{"compound": "third transition state in the aqueous cleavage of the Si-O bond of Si(OH)3-OH by HF2⁻", "system": "3 further explicit waters, etchant at 1 mol/L, associative path; at this point: Si-O breaks", "method": "ωB97M-V/SMD//B3LYP-D4", "Wiberg bond order (WBO) of the silicon–oxygen bond to the leaving group": 0.22, "IAO charge on the central Si atom [e]": 1.94, "net atomic charge of the leaving O from IAO population analysis [e]": -0.76}
{"compound": "intermediate in the aqueous cleavage of the Si-O bond of Si(OSiH3)2(CH3)-OSiH3 (a cluster model of a low-k organosilicate) by H2F3⁻", "system": "3 further explicit waters, etchant at 1 mol/L, associative path; at this point: adduct", "method": "ωB97M-V/SMD//B3LYP-D4", "Wiberg bond order (WBO) of the silicon–oxygen bond to the leaving group": 0.48, "IAO charge on the central Si atom [e]": 1.79, "net atomic charge of the leaving O from IAO population analysis [e]": -0.98, "Si-F Wiberg bond order (new bond)": 0.44}
{"compound": "first transition state in the aqueous cleavage of the Si-O bond of Si(CH3)3-OSiH3 (a cluster model of a low-k organosilicate) by water (helped by ethylenediamine)", "system": "3 further explicit waters, etchant at 1 mol/L, associative path; at this point: Si-O forms and H transfer", "method": "ωB97M-V/SMD//B3LYP-D4", "Wiberg bond order (WBO) of the silicon–oxygen bond to the leaving group": 0.55, "IAO charge on the central Si atom [e]": 1.51, "net atomic charge of the leaving O from IAO population analysis [e]": -1.01, "Wiberg index of the developing Si···O bond": 0.19}
{"compound": "third intermediate in the aqueous cleavage of the Si-O bond of Si(OH)3-OSi(OH)3 (a cluster model of SiO2) by water (helped by NH4⁺)", "system": "3 further explicit waters, etchant at 1 mol/L, associative path; at this point: adduct", "method": "ωB97M-V/SMD//B3LYP-D4", "Wiberg bond order (WBO) of the silicon–oxygen bond to the leaving group": 0.28, "IAO charge on the central Si atom [e]": 1.89, "net atomic charge of the leaving O from IAO population analysis [e]": -0.85}
{"compound": "the first transition state in the aqueous cleavage of the Si-O bond of Si(C2H5)(OH)2-OSiH3 (a cluster model of a low-k film or a silane's monolayer) by HF2⁻", "system": "3 further explicit waters, etchant at 1 mol/L, associative path; at this point: Si-F forms", "method": "ωB97M-V/SMD//B3LYP-D4", "Wiberg bond order (WBO) of the silicon–oxygen bond to the leaving group": 0.64, "IAO charge on the central Si atom [e]": 1.79, "net atomic charge of the leaving O from IAO population analysis [e]": -1.03, "Wiberg index of the developing Si···F bond": 0.22}
{"compound": "first transition state in the aqueous cleavage of the Si-O bond of SiF3-OSiH3 (a cluster model of SiO2) by water (helped by H2PO4⁻)", "system": "3 further explicit waters, etchant at 1 mol/L, associative path; at this point: Si-O forms", "method": "ωB97M-V/SMD//B3LYP-D4", "Wiberg bond order (WBO) of the silicon–oxygen bond to the leaving group": 0.76, "IAO charge on the central Si atom [e]": 2.07, "net atomic charge of the leaving O from IAO population analysis [e]": -1.02, "Wiberg index of the developing Si···O bond": 0.23}
{"compound": "second transition state for Si–O bond cleavage by aqueous F⁻ in the SiO2 cluster model Si(OSiH3)(OH)2-OH", "system": "3 further explicit waters, etchant at 1 mol/L, associative path; at this point: Si-O breaks and 2 H transfers", "method": "ωB97M-V/SMD//B3LYP-D4", "Wiberg bond order (WBO) of the silicon–oxygen bond to the leaving group": 0.28, "IAO charge on the central Si atom [e]": 1.92, "net atomic charge of the leaving O from IAO population analysis [e]": -0.77}
{"compound": "second transition state in the aqueous cleavage of the Si-O bond of Si(NHSiH3)(OSiH3)(OH)-OSiH3 (a cluster model of silicon oxynitride) by water (helped by H3PO4)", "system": "3 further explicit waters, etchant at 1 mol/L, associative path; at this point: 2 H transfers", "method": "ωB97M-V/SMD//B3LYP-D4", "Wiberg bond order (WBO) of the silicon–oxygen bond to the leaving group": 0.69, "IAO charge on the central Si atom [e]": 1.85, "net atomic charge of the leaving O from IAO population analysis [e]": -1.01}
{"compound": "first intermediate in the aqueous cleavage of the Si-O bond of SiF2-O in the ring SiF2O(SiH2O) (a cluster model of strained SiO2) by water", "system": "3 further explicit waters, in pure water, associative path; at this point: adduct", "method": "ωB97M-V/SMD//B3LYP-D4", "Wiberg bond order (WBO) of the silicon–oxygen bond to the leaving group": 0.52, "IAO charge on the central Si atom [e]": 1.98, "net atomic charge of the leaving O from IAO population analysis [e]": -1.04}
{"compound": "first transition state in the aqueous cleavage of the Si-O bond of Si(OH)3-OC2H5 (a cluster model of deposited SiO2) by acid hydrolysis with H3O⁺", "system": "3 further explicit waters, etchant at 1 mol/L, associative path; at this point: Si-O forms and H transfer", "method": "ωB97M-V/SMD//B3LYP-D4", "Wiberg bond order (WBO) of the silicon–oxygen bond to the leaving group": 0.53, "IAO charge on the central Si atom [e]": 1.91, "net atomic charge of the leaving O from IAO population analysis [e]": -0.60, "Wiberg index of the developing Si···O bond": 0.23}
{"compound": "first transition state in the aqueous cleavage of the Si-O bond of Si(OH)-O at a corner of the cage Si4O6, whose other corners bear H (a cluster model of SiO2) by HF", "system": "3 further explicit waters, etchant at 1 mol/L, associative path; at this point: Si-F forms", "method": "ωB97M-V/SMD//B3LYP-D4", "Wiberg bond order (WBO) of the silicon–oxygen bond to the leaving group": 0.68, "IAO charge on the central Si atom [e]": 1.91, "net atomic charge of the leaving O from IAO population analysis [e]": -1.01, "Wiberg index of the developing Si···F bond": 0.17}
{"compound": "second transition state for cleavage of the Si–O bond in the SiO2 cluster model Si(OH)2F-OSi(OH)3 by HF2⁻ in water", "system": "3 further explicit waters, etchant at 1 mol/L, associative path; at this point: H transfer", "method": "ωB97M-V/SMD//B3LYP-D4", "Wiberg bond order (WBO) of the silicon–oxygen bond to the leaving group": 0.40, "IAO charge on the central Si atom [e]": 1.96, "net atomic charge of the leaving O from IAO population analysis [e]": -0.93}